CoRhHfSc (space group F-43m, No. 216), (1 1 0) facet, film thickness 8.9 Å / MACE-MPA-0 (machine-learned potential) / specific surface energy 1.55 J m⁻²
Mo3WTa (space group I4mm, No. 107), vanadium-on-W substitution, 1 out of 5 / PBEsol / near-Fermi-level density of states (DOS, window half-width ≈ 0.4 eV) 0.447 states/eV per atom
β-Ge3N4, Zn-on-Ge substitution, 1 out of 18 / SOGGA (remark: doubtful: it includes the strain energy of another functional's geometry) / energy of substitution 3.66 eV
Ga5N3P2 (space group R3m, No. 160), Mg-on-Ga substitution (site 3 of 5), 1 out of 15 / PBEsol / near-Fermi-level density of states (DOS, window half-width ≈ 0.4 eV) 0.086 states/eV per atom
RhIrBaP2 (space group I-4m2, No. 119), (1 0 0) facet, film thickness 3.9 Å / PBEsol (remark: doubtful: the cells may differ in a second way, such as a distortion that only some of them made, so their differences needn't come from the stated change) / workfunction 4.48 eV
TaHfBa2O6 (space group Fm-3m, No. 225), Rb-on-Ba substitution, 1 out of 8 / HSE06 / energy of substitution 0.64 eV
In2VZr3C2 (space group P3m1, No. 156), B-on-C substitution (next to 3 V and 3 Zr), 1 out of 8 / r2SCAN / spin polarization near the Fermi level 4.34 % / maximum spin magnetic moment on a single atom 1.200 μB
ScLaO3 (space group P-6m2, No. 187), (11-20) facet, film thickness 11.9 Å / HISS / E_vac − E_CBM 3.89 eV
Ti2CrRh (space group P4/mmm) / LDA / bulk modulus B_0 213 GPa
Sn3Br2I4 (space group P-3m1, No. 164), neutral I vacancy (site 2 of 2), 36-site supercell, all Δμ = 0 relative to the elemental phases / PBEsol (remark: doubtful: it includes the strain energy of another functional's geometry) / defect formation energy 2.47 eV
Ag2Pd6B (space group Fm-3m, No. 225), (1 1 1) facet, film thickness 18.5 Å / r2SCAN / average nearest-neighbour interatomic distance 2.239 Å / film thickness (nucleus to nucleus) 16.38 Å / shortest interatomic distance d_min 2.054 Å
BSi2P (space group I-42d, No. 122) / r2SCAN / unit cell dimension a 4.966 Å / c-axis length 9.862 Å
PtAg7 (space group Fm-3m), neutral N interstitial, 32-atom cell, Pt-rich / r2SCAN (remark: doubtful) / defect formation energy 3.01 eV
ordered Cs0.5K0.5C (space group Pnma, No. 62) / HSE06 / unit cell dimension a 8.288 Å / unit-cell parameter b 5.921 Å / c-axis length 9.002 Å / mass per unit volume 2.947 g/cm³ / average nearest-neighbour interatomic distance 2.216 Å / shortest interatomic distance d_min 1.257 Å
Mg2YGa4 (space group C2/c) / PBEsol / bulk modulus B_0 63 GPa
β-TiBa2O4, Ca-on-Ba substitution (8-fold site), 1 out of 8 / SOGGA (remark: doubtful: it includes the strain energy of another functional's geometry) / energy of substitution 0.15 eV